Calculated properties

Q: What does harmonic transition-state theory on optB88-vdW//rev-vdW-DF2 give for the reaction Ru(cymene)(chd)* → Ru(cyclo[C(CH(CH3)2)CHCHC(CH2)CHCH])(chd)* + H* on Ru(0001) precovered with 0.6 cymene per nm² (1.59 nm² cell, chd: 1,3-cyclohexadiene, cymene: p-cymene) (remark: the same calculation in rev-vdW-DF2 missed its lab check on clean surfaces' barriers; may be too fast, as any rise to the separated fragments isn't counted)?
A: The base-10 logarithm of the forward reaction rate constant in s⁻¹ at 200 °C is 8.6, the base-10 logarithm of the forward reaction rate constant in s⁻¹ at 300 °C is 9.4 and the base-10 logarithm of the forward reaction rate constant in s⁻¹ at 400 °C is 9.9.

Task: estimate the harmonic transition-state theory on optB88-vdW//rev-vdW-DF2 result for the reaction MoOF4* → MoF4* + O* on Mo(110) (remark: the same calculation in rev-vdW-DF2 missed its lab check on barriers; the barrier may be too low, as DFT didn't follow the whole path; it probably has a faster way to split).
Answer: base-10 logarithm of the forward reaction rate constant in s⁻¹ at 200 °C 11.5, base-10 logarithm of the forward reaction rate constant in s⁻¹ at 300 °C 11.7, base-10 logarithm of the forward reaction rate constant in s⁻¹ at 400 °C 11.8, 300 °C reverse rate constant per site at unit coverages, log10(k/s⁻¹) 3.2 and reactive sticking coefficient at 300 °C (log10) 0.0

Task: estimate the harmonic transition-state theory on r²SCAN+rVV10//rev-vdW-DF2 result for the reaction Rh(acac)(cod)* → Rh(cod)* + acac* on Rh(211) (acac: acetylacetonate, cod: 1,5-cyclooctadiene) (remark: the same calculation in rev-vdW-DF2 missed its lab check on barriers; DFT didn't follow the whole path; the slab's lower magnetic state isn't used).
Answer: base-10 logarithm of the forward reaction rate constant in s⁻¹ at 200 °C 9.8, base-10 logarithm of the forward reaction rate constant in s⁻¹ at 300 °C 10.4, base-10 logarithm of the forward reaction rate constant in s⁻¹ at 400 °C 10.9, 300 °C reverse rate constant per site at unit coverages, log10(k/s⁻¹) -3.0 and reactive sticking coefficient at 300 °C (log10) 0.0

Task: estimate the harmonic transition-state theory on r²SCAN+rVV10//rev-vdW-DF2 result for EtCp(ads) → cyclo[C(CHCH$_3$)CHCHCHCH](ads) + H(ads) on Ir(111) (remark: the same calculation in rev-vdW-DF2 missed its lab check on barriers).
Answer: base-10 logarithm of the forward reaction rate constant in s⁻¹ at 200 °C 10.4, base-10 logarithm of the forward reaction rate constant in s⁻¹ at 300 °C 10.9, base-10 logarithm of the forward reaction rate constant in s⁻¹ at 400 °C 11.3 and 300 °C reverse rate constant per site at unit coverages, log10(k/s⁻¹) 4.2